Simulation summary

[LDA] SiSe2 (space group I-42d): crystal density = 4.236 g cm⁻³, average nearest-neighbor distance ⟨d_NN⟩ = 2.277 Å, unit cell dimension a = 5.666 Å, unit cell dimension c = 9.086 Å, ⟨d⟩ from the Se site to its 2 NNs = 2.277 Å [experimental value: SiSe2 (phase not stated): density 3.665 g/cm³]
[PBEsol] YGe2TaO6 (space group P4/mmm): crystal density = 6.088 g cm⁻³, average nearest-neighbor distance ⟨d_NN⟩ = 2.145 Å, unit cell dimension a = 4.113 Å, unit cell dimension c = 8.239 Å, ⟨d⟩ from the Y site to its 6 NNs = 2.098 Å
[PBE+D3(BJ)] NbSn3S8 (space group P-6m2): crystal density = 4.672 g cm⁻³, average nearest-neighbor distance ⟨d_NN⟩ = 2.579 Å, unit cell dimension a = 3.518 Å, unit cell dimension c = 23.40 Å, ⟨d⟩ from the Sn site to its 6 NNs = 2.600 Å
[PBE] CaTi4O8 (space group R-3m): crystal density = 3.462 g cm⁻³, average nearest-neighbor distance ⟨d_NN⟩ = 2.035 Å, unit cell dimension a = 5.926 Å, unit cell dimension c = 17.01 Å, ⟨d⟩ from the O site to its 3 NNs = 2.017 Å
[PBEsol] ZnCd3S3Se (space group P1), P1 order with 46% unlike pairs: crystal density = 4.978 g cm⁻³, average nearest-neighbor distance ⟨d_NN⟩ = 2.437 Å, unit cell dimension a = 7.816 Å, b-axis lattice constant = 7.837 Å, unit cell dimension c = 8.159 Å
[rVV10] ordered Sn0.5Ge0.5Bi2Se4 (space group C2/m): crystal density = 6.806 g cm⁻³, average nearest-neighbor distance ⟨d_NN⟩ = 2.911 Å, unit cell dimension a = 26.33 Å, b-axis lattice constant = 4.218 Å, unit cell dimension c = 7.321 Å, angle β between the conventional lattice vectors a and c = 95.41 °
[rev-vdW-DF2] cubic diamond (C): crystal density = 3.510 g cm⁻³, average nearest-neighbor distance ⟨d_NN⟩ = 1.545 Å, unit cell dimension a = 3.569 Å, shortest interatomic distance involving C = 1.545 Å [experimental value: density 3.51 g/cm³ (diamond, 298 K, type I), a = 3.57 Å (diamond, experimental reference value)]
[PBE] W2CoNi (space group P4/mmm) (remark: not the ground state): crystal density = 14.96 g cm⁻³, average nearest-neighbor distance ⟨d_NN⟩ = 2.615 Å, unit cell dimension a = 3.191 Å, ⟨d⟩ from the W site to its 14 NNs = 2.784 Å
[PBEsol] RbKTiCl6 (space group F-43m), +1% uniaxial strain along [001]: crystal density = 2.705 g cm⁻³, average nearest-neighbor distance ⟨d_NN⟩ = 2.585 Å, shortest Ti–neighbor distance in the first coordination shell = 2.334 Å, maximum distance from Ti to its first-shell neighbors = 2.340 Å, mean lateral strain ε_lat = -0.313 %
[PBEsol] TiC3O8 (space group C2): crystal density = 3.314 g cm⁻³, average nearest-neighbor distance ⟨d_NN⟩ = 1.411 Å, unit cell dimension a = 5.771 Å, b-axis lattice constant = 5.795 Å, unit cell dimension c = 6.351 Å, angle β between the conventional lattice vectors a and c = 91.47 °
[r2SCAN] GeBi2S2Te2 (space group I-4m2): crystal density = 6.425 g cm⁻³, average nearest-neighbor distance ⟨d_NN⟩ = 2.890 Å, unit cell dimension a = 5.899 Å, unit cell dimension c = 12.03 Å, ⟨d⟩ from the Bi site to its 6 NNs = 2.958 Å
[PBEsol] Hf4VC5 (space group R-3m): crystal density = 11.88 g cm⁻³, average nearest-neighbor distance ⟨d_NN⟩ = 2.248 Å, unit cell dimension a = 3.202 Å, unit cell dimension c = 38.96 Å, ⟨d⟩ from the V site to its 6 NNs = 2.166 Å
[r2SCAN] ordered Mg0.5Zn0.5S0.5Se0.5 (space group P4/mmm): crystal density = 4.562 g cm⁻³, average nearest-neighbor distance ⟨d_NN⟩ = 2.615 Å, unit cell dimension a = 3.698 Å, unit cell dimension c = 5.342 Å, ⟨d⟩ from the Mg site to its 6 NNs = 2.634 Å
[PBEsol] Pb2CGe (space group R3m): crystal density = 8.400 g cm⁻³, average nearest-neighbor distance ⟨d_NN⟩ = 2.442 Å, unit cell dimension a = 4.057 Å, unit cell dimension c = 41.52 Å, mean distance between the Pb site and its first-shell neighbors = 2.484 Å
[PBE] Ca2CoReO6 (space group I4/m): crystal density = 5.961 g cm⁻³, average nearest-neighbor distance ⟨d_NN⟩ = 2.025 Å, unit cell dimension a = 5.493 Å, unit cell dimension c = 7.780 Å, ⟨d⟩ from the Ca site to its 12 NNs = 2.765 Å
[PBE+D3(BJ)] Zr2TiS3Se3 (space group P3m1): crystal density = 4.777 g cm⁻³, average nearest-neighbor distance ⟨d_NN⟩ = 2.551 Å, unit cell dimension a = 3.609 Å, ⟨d⟩ from the Zr site to its 6 NNs = 2.604 Å